First-principles data

Within G0W0@r2SCAN, AsSSc$_2$ (space group #166) is found to have a lifetime of electrons at 2 eV by G0W0 of 2.8 fs, an inelastic mean free path of electrons at 2 eV by G0W0 of 0.7 nm, an inelastic mean free path of electrons at 5 eV by G0W0 of 0.6 nm, a lifetime of holes at 2 eV by G0W0 of 17.2 fs and an inelastic mean free path of holes at 2 eV by G0W0 of 6.6 nm.

Within G0W0@r2SCAN, Li3Ag2 (space group Cmcm) is found to have a lifetime of electrons at 2 eV by G0W0 of 4.4 fs, an inelastic mean free path of electrons at 2 eV by G0W0 of 4.1 nm, an inelastic mean free path of electrons at 5 eV by G0W0 of 0.97 nm, a lifetime of holes at 2 eV by G0W0 of 5.2 fs and an inelastic mean free path of holes at 2 eV by G0W0 of 3.5 nm.

Within G0W0@r2SCAN, S$_4$SiY$_5$ (space group #87) is found to have a lifetime of electrons at 2 eV by G0W0 of 6.5 fs, an inelastic mean free path of electrons at 2 eV by G0W0 of 3.8 nm, an inelastic mean free path of electrons at 5 eV by G0W0 of 0.8 nm, a lifetime of holes at 2 eV by G0W0 of 9.2 fs and an inelastic mean free path of holes at 2 eV by G0W0 of 2.09 nm.

Within G0W0@r2SCAN, Fe2P-type GePt$_2$ is found to have a lifetime of electrons at 2 eV by G0W0 of 19.1 fs, an inelastic mean free path of electrons at 2 eV by G0W0 of 11.1 nm, an inelastic mean free path of electrons at 5 eV by G0W0 of 2.1 nm, a lifetime of holes at 2 eV by G0W0 of 13.3 fs and an inelastic mean free path of holes at 2 eV by G0W0 of 1.5 nm.